First-principles data

## ordered AlTe<sub>0.5</sub>Se<sub>0.5</sub>, two-dimensional crystal
r2SCAN results
remark: doubtful
EA: 3.70 eV

## BiInSeTe<sub>2</sub>, two-dimensional crystal
LDA results
remark: doubtful
EA: 5.06 eV

## PtZrTiS<sub>6</sub>, two-dimensional crystal, +1.5% biaxial strain in its plane
PBE results
EA: 5.28 eV

## BiSbCl<sub>6</sub>, two-dimensional crystal
PBE+D3(BJ) results
EA: 4.33 eV

## ordered GeS<sub>0.5</sub>Se<sub>1.5</sub>, two-dimensional crystal
RPBE results
EA: 5.51 eV

## MoSe<sub>2</sub>, two-dimensional crystal, -0.5% biaxial strain in its plane
RPBE results
EA: 3.82 eV

## GeP, two-dimensional crystal
WC results
EA: 3.97 eV

## Sb<sub>2</sub>STe<sub>2</sub>, two-dimensional crystal, -1.2% biaxial strain in its plane
PBE results
EA: 4.29 eV

## PdTe<sub>2</sub>, two-dimensional crystal, -2% biaxial strain in its plane
PBEsol results
EA: 3.83 eV

## HfS<sub>2</sub>, two-dimensional crystal
PBE results
EA: 5.11 eV

## ordered ScAsSe<sub>0.5</sub>S<sub>1.5</sub>Te, two-dimensional crystal
RPBE results
remark: doubtful
EA: 4.76 eV

## GaSe, two-dimensional crystal
LAK results
EA: 3.70 eV

## Sn<sub>2</sub>PtS<sub>2</sub>Se<sub>4</sub>, two-dimensional crystal, +1.6% biaxial strain in its plane
PBEsol results
EA: 4.76 eV

## GeBiSbTe4, sheet, -2% uniaxial strain in its plane, at right angles to a shortest lattice vector
HSE06 results
remark: doubtful
EA: 4.82 eV

## ordered W<sub>0.5</sub>Mo<sub>0.5</sub>Se<sub>2</sub>, two-dimensional crystal, on the lattice of WMoS4
LDA results
EA: 3.97 eV

## MoSSe, two-dimensional crystal
LDA results
remark: doubtful
EA: 4.49 eV

## Bi<sub>4</sub>Sb<sub>2</sub>Te<sub>9</sub>, two-dimensional crystal, +0.5% biaxial strain in its plane
PBE+D3 results
remark: doubtful
EA: 4.40 eV

## MoO3, sheet, +2% biaxial strain in its plane
WC results
EA: 6.61 eV

## Ga<sub>3</sub>P<sub>2</sub>N, two-dimensional crystal
PBE results
EA: 4.11 eV

## BiSb5Se2Te7, sheet
r2SCAN results
remark: doubtful
EA: 4.50 eV

## InGaSe2, sheet, -1.5% biaxial strain in its plane
rev-vdW-DF2 results
remark: doubtful
EA: 4.65 eV

## ordered Hf<sub>0.25</sub>Ti<sub>0.75</sub>Se<sub>1.5</sub>S<sub>0.5</sub>, two-dimensional crystal, on the lattice of HfSn3Se6S2
PBEsol results
EA: 5.50 eV

## InSe, two-dimensional crystal
PBE+D3(BJ) results
EA: 4.30 eV

## SbP, sheet
LDA results
EA: 3.99 eV